We ran rev-vdW-DF2 on BaPbZn2O2S2 (P3m1) and found that its lowest optical phonon frequency at Γ (imaginary shown as negative) is 40.00 cm^-1.
We ran PBEsol on VIr4Fe3 (I4/mmm) (remark: not the ground state; doubtful: it relaxed to a cell whose proportions differ from the given one's by over 8%) and found that its lowest optical phonon frequency at Γ (imaginary shown as negative) is 91.37 cm^-1.
When CaBeSbH (P3m1) is calculated with SevenNet-0 (machine-learned potential), the lowest optical phonon frequency at Γ (imaginary shown as negative) is 115.5 cm^-1.
We ran PBEsol on V2W4C3N3 (P3m1) and found that its lowest optical phonon frequency at Γ (imaginary shown as negative) is 79.45 cm^-1.